Computed values

Ag2 Cr2 Mn1 Se6(001) surface in C2/m, #12, outermost layer a half layer of Ag, subsurface 3 Se; r2SCAN meta-GGA; moment within spheres of topmost atoms (Mn) 3.38 μB; moment within spheres of topmost atoms (Cr) 2.92 μB
Co1 O6 Pt3(021) surface in Cmmm, #65, outermost layer 2 O, subsurface O; r²SCAN+U; moment within spheres of topmost atoms (Co) 2.62 μB
anti-Th3P4-type Tb₄Bi₃(100) surface, outermost layer a half layer of Bi, subsurface 2 Tb; r²SCAN+rVV10 (remark: 4f moments left out); moment within spheres of topmost atoms (Tb) 0.32 μB
Ti2In5 in P4/mbm, (310) surface, ending in In over Ti; r2SCAN meta-GGA; moment within spheres of topmost atoms (Ti) 1.24 μB
Al11 Cr4(001) surface in P1̄, #2, outermost layer Cr, subsurface Al; r2SCAN meta-GGA; moment within spheres of topmost atoms (Cr) 3.24 μB
As1 Cr2(001) surface in P4/nmm, #129, outermost layer Cr, subsurface As; r2SCAN meta-GGA; moment within spheres of topmost atoms (Cr) 3.63 μB
La2MgIrO6 in P21/c, (010) surface, ending in half a plane of O over half a plane of O, La, O, MgIr, O, La and 2 O; r2SCAN meta-GGA; moment within spheres of topmost atoms (Ir) 0.66 μB
F6 Pd1 Zr1(0001) surface in R3̄, #148, outermost layer a half layer of Pd, subsurface 3 F; r2SCAN meta-GGA; moment within spheres of topmost atoms (Pd) 0.00 μB
Cl2 Cu2 O6 Se2 Sr1(100) surface in P2₁, #4, outermost layer O, subsurface SrSeCl; r2SCAN meta-GGA; moment within spheres of topmost atoms (Cu) 0.62 μB
Ge3 V5(100) surface in I4/mcm, #140, outermost layer V, subsurface Ge; r2SCAN meta-GGA; moment within spheres of topmost atoms (V) 1.57 μB
Co2 Ge1 Li1(110) surface in Fm3̄m, #225, outermost layer Co2 Ge1 Li1, subsurface Co2 Ge1 Li1; r2SCAN meta-GGA; moment within spheres of topmost atoms (Co) 1.39 μB
Bi1 Gd6 O12(213̄4) surface in R3̄, #148, outermost layer GdO₃, subsurface Gd₄BiO₆; r2SCAN meta-GGA; moment within spheres of topmost atoms (Gd) 6.76 μB
Y4CrOS6 in Pmn21, (110) surface, ending in half a plane of Cr over 2 S; r2SCAN meta-GGA; moment within spheres of topmost atoms (Cr) 3.34 μB
Ti6AuGa in Pm-3, (111) surface, ending in half a plane of Au over 3 Ti; r2SCAN meta-GGA; moment within spheres of topmost atoms (Ti) 1.09 μB
Cu1 K1 Np1 S3(010) surface in Cmcm, #63, outermost layer K, subsurface 2 S; r2SCAN meta-GGA; moment within spheres of topmost atoms (Np) 2.95 μB
Ba1 Ni1 O8 S2(100) surface in C2/m, #12, outermost layer O, subsurface O; r²SCAN+U; moment within spheres of topmost atoms (Ni) 1.71 μB
Ni1 P1 V1(100) surface in Pnma, #62, outermost layer V, subsurface Ni; r2SCAN meta-GGA; moment within spheres of topmost atoms (V) 1.78 μB
Al3 Fe4 Ge1(100) surface in P4/mmm, #123, outermost layer a half layer of Fe, subsurface Al₃Ge; r2SCAN meta-GGA; moment within spheres of topmost atoms (Fe) 2.92 μB
Cs2Cr(SO4)2·6H2O in P21/c, (010) surface, ending in O over H; r²SCAN+U; moment within spheres of topmost atoms (Cr) 3.11 μB
Sc3FeSi3 in C2/m, (20-1) surface, ending in Sc over Sc2Si; r2SCAN meta-GGA; moment within spheres of topmost atoms (Fe) 1.73 μB
F6 Ga2 Mn1(010) surface in C2/c, #15, outermost layer 2 F, subsurface 2 F and 2 Ga; r²SCAN+U; moment within spheres of topmost atoms (Mn) 4.23 μB
Dy1 Fe2 Ge2(103) surface in I4/mmm, #139, outermost layer Fe, subsurface Ge; r2SCAN meta-GGA (remark: 4f moments left out); moment within spheres of topmost atoms (Fe) 2.71 μB
Ni2MnIn in Fm-3m, (110) surface, ending in Ni2MnIn over Ni2MnIn; r2SCAN meta-GGA; moment within spheres of topmost atoms (Ni) 0.51 μB; moment within spheres of topmost atoms (Mn) 4.07 μB
C₂₂H₂₀CuN₄O₆(110) surface in P1̄, #2, outermost layer H (out of C₂H), subsurface 2 H (out of C₂H₃), C (out of CH₂), H (out of OH₂), OH (out of OH₂), C, C, H, O, 2 H (out of CH₂), C₂H (out of C₂H₃), C₂H, 2 C (out of C₂H) and CN; r²SCAN+rVV10; moment within spheres of topmost atoms (Cu) 0.64 μB